Computed values

According to hybrid DFT (HSE06), the (110) surface of SnO(SO4) in C2/c (ending in O over OS, from the bulk band edges) has an electron affinity of 5.88 eV.
At the DFT (r2SCAN) level, the (110) surface of Li2Ti6O13 in C2/m (ending in O over O and TiO, from the bulk band edges) shows an electron affinity of 3.89 eV.
According to DFT (r2SCAN), the (010) facet of liberite (BeLi$_{2}$SiO$_{4}$) (O termination above LiBe, O and O, from the bulk band edges) has an electron affinity of 0.15 eV.
According to DFT (r2SCAN), the (001) facet of Li$_{2}$SnO$_{6}$H$_{6}$ in P2$_{1}$/c (H termination above O, from the bulk band edges) has an electron affinity of 1.87 eV.
At the DFT (r2SCAN) level, the (121) facet of orthorhombic palladium uranium sulfide PdU2S4 in Fdd2 (top layer S, then Pd2US, from the bulk band edges) shows an electron affinity of 4.12 eV.
At the r2SCAN+rVV10 level, the (100) surface of PbBeF4 in Pnma (ending in Pb over F, from the bulk band edges) shows an electron affinity of 0.74 eV.
At the r2SCAN+rVV10 level, the (010) facet of KHC$_{2}$O$_{4}$ in P2$_{1}$/c (KO termination above O, from the bulk band edges) shows an electron affinity of 2.64 eV.
At the r2SCAN+U level, the (100) facet of Ti$_{2}$NiO$_{5}$ in Cmcm (Ti2NiO5 termination above Ti2NiO5, from the bulk band edges) shows an electron affinity of 3.82 eV.
At the hybrid DFT (HSE06) level, the (110) facet of CdAg$_{2}$SiTeS$_{3}$ in Cm (half a plane of Te termination above Ag, from the bulk band edges) shows an electron affinity of 4.71 eV.
According to hybrid DFT (HSE06), the (11$\bar{2}$0) facet of MnCsI$_{3}$ in P6$_{3}$/mmc (half a plane of I termination above CsMnI, from the bulk band edges) has an electron affinity of 2.49 eV.
At the hybrid DFT (HSE06) level, the (010) surface of NaAuO2 in Cmcm (ending in Na over 2 O, from the bulk band edges) shows an electron affinity of 1.48 eV.
According to hybrid DFT (HSE06), the (11$\bar{2}$0) facet of RuCaBa$_{3}$O$_{6}$ in R$\bar{3}$c (2 Ba termination above 2 O, from the bulk band edges) (remark: The ionisation energy lies outside the usual range, so it may be wrong) has an electron affinity of 0.70 eV.
At the hybrid DFT (HSE06) level, the (010) surface of Cu2Nb8O21 in C2/m (ending in half a plane of Cu over 6 O, from the bulk band edges) shows an electron affinity of 4.65 eV.
At the hybrid DFT (HSE06) level, the (010) facet of Cu$_{3}$Ag$_{3}$P$_{2}$S$_{8}$ in P1 (S termination above Cu$_{2}$S, from the bulk band edges) shows an electron affinity of 3.71 eV.
At the DFT (r2SCAN) level, the (001) surface of MgGe2O5 in P-1 (ending in half a plane of GeO2 over O, from the bulk band edges) shows an electron affinity of 4.07 eV.
At the hybrid DFT (HSE06) level, the (011) facet of AgLaBaSe$_{2}$S in Cmcm (Ag termination above Se, from the bulk band edges) shows an electron affinity of 3.62 eV.